HSE06 with independent particles run on ordered Mg0.25Zn0.75O (space group #8) finished: HSE06 Abbe number = 19.9, ion-clamped IPA dielectric constant computed on HSE06 bands = 3.23, absorption coefficient α at λ = 248 nm from the HSE06 band structure = 11.65 per μm
HSE06 with independent particles run on MoF3 (space group #167) finished: HSE06 Abbe number = 37.7, ion-clamped IPA dielectric constant computed on HSE06 bands = 2.58, absorption coefficient α at λ = 193 nm from the HSE06 band structure = 6.37 per μm
HSE06 with independent particles run on PrGaO3 (space group #62) finished: HSE06 Abbe number = 46.7, ion-clamped IPA dielectric constant computed on HSE06 bands = 4.03
HSE06 with independent particles run on V2WO8 (space group #8) finished: HSE06 Abbe number = 15.1, ion-clamped IPA dielectric constant computed on HSE06 bands = 4.85, absorption coefficient α at λ = 248 nm from the HSE06 band structure = 39.38 per μm
HSE06 with independent particles run on Sc3AlO6 (space group #148) finished: HSE06 Abbe number = 48.1, ion-clamped IPA dielectric constant computed on HSE06 bands = 3.56
HSE06 with independent particles run on ε-Bi2O3 finished: HSE06 Abbe number = 19.2, ion-clamped IPA dielectric constant computed on HSE06 bands = 4.75, absorption coefficient α at λ = 248 nm from the HSE06 band structure = 36.57 per μm
HSE06 with independent particles run on Li2CrO4 (space group #31) finished: HSE06 Abbe number = 19.2, ion-clamped IPA dielectric constant computed on HSE06 bands = 3.55, absorption coefficient α at λ = 193 nm from the HSE06 band structure = 56.75 per μm
HSE06 with independent particles run on La3AlO6 (space group #36) finished: HSE06 Abbe number = 46.7, ion-clamped IPA dielectric constant computed on HSE06 bands = 3.54